According to HSE06 with spin–orbit coupling, p-type conduction in monoclinic CaBeB$_2$O$_5$ in P2$_1$/c, monoclinic (remark: The holes are so heavy that they may hop rather than move in bands, which the calculation assumes) has a Seebeck coefficient at 900 K and a carrier concentration of 1e+18 cm⁻³ of 838 uV/K, a Seebeck coefficient at 900 K and a carrier concentration of 1e+19 cm⁻³ of 640 uV/K, a Seebeck coefficient at 900 K and a carrier concentration of 1e+20 cm⁻³ of 442 uV/K and a Seebeck coefficient at 900 K and a carrier concentration of 1e+21 cm⁻³ of 245 uV/K. According to HSE06 with spin–orbit coupling, negative charge carriers (e⁻) in monoclinic Ge(SO$_3$)$_2$ in P2$_1$/c, monoclinic has a Seebeck coefficient at 900 K and a carrier concentration of 1e+18 cm⁻³ of -575 uV/K, a Seebeck coefficient at 900 K and a carrier concentration of 1e+19 cm⁻³ of -378 uV/K and a Seebeck coefficient at 900 K and a carrier concentration of 1e+20 cm⁻³ of -190 uV/K.